Calculated properties

* AlW5Ta6 [No. 12], Cr-for-W substitution (site 3 of 3), 1-in-10 replacement: MS0 D(E) averaged from about 0.4 eV below to about 0.4 eV above EF 0.656 states/eV per atom
* Fe2P-type Pt2Ge: hybrid DFT (HSE06) D(E) averaged from about 0.4 eV below to about 0.4 eV above EF 0.171 states/eV per atom
* Pb3Ca5 [No. 193], In-for-Pb substitution, 1-in-12 replacement: hybrid DFT (HSE06) D(E) averaged from about 0.4 eV below to about 0.4 eV above EF 0.425 states/eV per atom
* SnPdPt6 [No. 123], Si-for-Sn substitution, 1-in-4 replacement: hybrid DFT (HSE06) D(E) averaged from about 0.4 eV below to about 0.4 eV above EF 0.679 states/eV per atom
* Sn4S5SeTe2 [No. 6]: rev-vdW-DF2 D(E) averaged from about 0.4 eV below to about 0.4 eV above EF 0.230 states/eV per atom
* Ag2F5 [No. 15]: rev-vdW-DF2 D(E) averaged from about 0.4 eV below to about 0.4 eV above EF 0.410 states/eV per atom
* PdPt14W [No. 123], Ni-for-Pt substitution (site 1 of 5), 1-in-28 replacement: hybrid DFT (HSE06) D(E) averaged from about 0.4 eV below to about 0.4 eV above EF 0.731 states/eV per atom, electron spin polarization in an energy window around EF -17.31 %, max. atomic spin moment ms 1.563 μB
* corundum-type vanadium trioxide [No. 167], H-for-O substitution, 1-in-24 replacement: DFT (r2SCAN) D(E) averaged from about 0.4 eV below to about 0.4 eV above EF 0.440 states/eV per atom, electron spin polarization in an energy window around EF 99.05 %, total magnetic moment per cell 33 μB, max. atomic spin moment ms 1.766 μB
* AlZnCuNi [No. 99]: mBEEF D(E) averaged from about 0.4 eV below to about 0.4 eV above EF 0.336 states/eV per atom
* cubic spinel Rh2CuO4, neutral Rh vacancy, 28-atom simulation cell: hybrid DFT (HSE06) D(E) averaged from about 0.4 eV below to about 0.4 eV above EF 0.121 states/eV per atom, electron spin polarization in an energy window around EF -84.86 %, total magnetic moment per cell 7 μB, max. atomic spin moment ms 0.731 μB
* AgTa2F12 [No. 2]: DFT (LDA) D(E) averaged from about 0.4 eV below to about 0.4 eV above EF 0.234 states/eV per atom
* Cu6Ba2P3 [No. 189], La-for-Ba substitution, 1-in-6 replacement: DFT (LDA) D(E) averaged from about 0.4 eV below to about 0.4 eV above EF 0.266 states/eV per atom
* PdPt4FeP [No. 123], neutral Pt on the Pd site, 28-atom simulation cell: GAM (remark: not the ground state) D(E) averaged from about 0.4 eV below to about 0.4 eV above EF 0.610 states/eV per atom, electron spin polarization in an energy window around EF -60.06 %, total magnetic moment per cell 18.52 μB, max. atomic spin moment ms 3.524 μB
* CrMoW2N4 [No. 187], neutral interstitial C atom, 32-atom simulation cell: DFT-PBEsol D(E) averaged from about 0.4 eV below to about 0.4 eV above EF 0.493 states/eV per atom
* CuZr4Se4S4 [No. 119], O-for-S substitution, 1-in-8 replacement: DFT (r2SCAN) D(E) averaged from about 0.4 eV below to about 0.4 eV above EF 0.313 states/eV per atom
* In4Ag2PdLa [No. 166], neutral Ag on the Pd site, 32-atom simulation cell: r2SCAN+D3(BJ)-ATM D(E) averaged from about 0.4 eV below to about 0.4 eV above EF 0.379 states/eV per atom
* L21 GaRu2V, neutral Ga on the vanadium site, 32-atom simulation cell: HSEsol D(E) averaged from about 0.4 eV below to about 0.4 eV above EF 0.245 states/eV per atom
* Al5IrTi [No. 123], neutral Al vacancy (12-fold site), 28-atom simulation cell: DFT (LDA) D(E) averaged from about 0.4 eV below to about 0.4 eV above EF 0.423 states/eV per atom
* Zn2PdCaGe [No. 5], Al-for-Zn substitution (5-fold site), 1-in-10 replacement: SOGGA D(E) averaged from about 0.4 eV below to about 0.4 eV above EF 0.466 states/eV per atom
* Zr2Hf3C5 [No. 139], neutral Hf vacancy (site 2 of 2), 50-atom simulation cell: DFT (r2SCAN) D(E) averaged from about 0.4 eV below to about 0.4 eV above EF 0.220 states/eV per atom
* GaAg8 [No. 139], neutral interstitial H atom, 27-atom simulation cell: hybrid DFT (HSE06) D(E) averaged from about 0.4 eV below to about 0.4 eV above EF 0.218 states/eV per atom
* Sc3Y2 [No. 139]: hybrid DFT (HSE06) D(E) averaged from about 0.4 eV below to about 0.4 eV above EF 1.393 states/eV per atom
* Mg2B [No. 12], S-for-B substitution, 1-in-18 replacement: hybrid DFT (HSE06) D(E) averaged from about 0.4 eV below to about 0.4 eV above EF 0.256 states/eV per atom
* Ti2NAs [P63/mmc], Bi substituting for Ti, 1 in 16: mBEEF D(E) averaged from about 0.4 eV below to about 0.4 eV above EF 0.411 states/eV per atom
* In5Sr [No. 216], Cd-for-In substitution (6-fold site), 1-in-20 replacement: hybrid DFT (HSE06) (remark: doubtful) D(E) averaged from about 0.4 eV below to about 0.4 eV above EF 0.438 states/eV per atom
* Hf2InSc3N6 [No. 6], neutral interstitial B atom, 24-atom simulation cell: DFT-PBEsol D(E) averaged from about 0.4 eV below to about 0.4 eV above EF 0.229 states/eV per atom
* AlTa4S8 [No. 216], Br-for-S substitution (3-fold site), with 12.5% bromine: DFT (LDA) D(E) averaged from about 0.4 eV below to about 0.4 eV above EF 0.245 states/eV per atom
* Sb8Te3 [No. 12], S-for-Te substitution (6-fold site), 1-in-9 replacement: DFT (r2SCAN) (remark: doubtful) D(E) averaged from about 0.4 eV below to about 0.4 eV above EF 0.154 states/eV per atom
* indium monobismuthide (InBi) [No. 129], Sn-for-Bi substitution, 1-in-16 replacement: DFT-PBEsol D(E) averaged from about 0.4 eV below to about 0.4 eV above EF 0.388 states/eV per atom
* Heusler LiNi2Ge [Fm-3m], neutral Ni-on-Ge antisite, 32-atom cell: MS-B86bl D(E) averaged from about 0.4 eV below to about 0.4 eV above EF 0.656 states/eV per atom
* Hg3ZnV12N2 [No. 107]: DFT (r2SCAN) D(E) averaged from about 0.4 eV below to about 0.4 eV above EF 0.837 states/eV per atom, alloy formation enthalpy from the P4/mmm parent compounds V6Zn2N and V6Hg2N -4.763 meV per atom
* Hf2ZrTaS8 [P2/m], neutral S vacancy (site 4 of 4), 24-atom cell: HSE06+D3(BJ) D(E) averaged from about 0.4 eV below to about 0.4 eV above EF 0.077 states/eV per atom